Computed values

At the hybrid DFT (HSE06) level, a pair made of nitrogen incorporated on the oxygen sublattice and nitrogen incorporated on the oxygen sublattice in periclase (MgO) (charge +3, spin 1/2, about C2v symmetry, nucleus: O with 6 Mg at 2.08 to 2.20 Å, 3.03 Å from the atom with the most spin, mean of 4 alike) shows a principal component of A(¹⁷O) with the smallest absolute value of -2.01 MHz, a principal component of A(¹⁷O) with the second-largest magnitude of -2.15 MHz, a ¹⁷O principal hyperfine coupling constant (largest in magnitude) of -6.80 MHz and a core-polarization contribution to the ¹⁷O isotropic hyperfine coupling constant of 0.96 MHz.
According to hybrid DFT (HSE06), a pair made of an oxygen vacancy and titanium incorporated on the hafnium sublattice in tetragonal HfSiO$_4$ (I4$_1$/amd, No. 141) (charge +1, spin 1/2, about Cs symmetry, nucleus: O with 1 Si at 1.62 Å, 1 Ti at 2.02 Å and 1 Hf at 2.20 Å, 2.02 Å from the atom with the most spin) has a principal component of A(¹⁷O) with the smallest absolute value of 2.96 MHz, a principal component of A(¹⁷O) with the second-largest magnitude of 6.48 MHz, a ¹⁷O principal hyperfine coupling constant (largest in magnitude) of 8.79 MHz and a core-polarization contribution to the ¹⁷O isotropic hyperfine coupling constant of 0.09 MHz.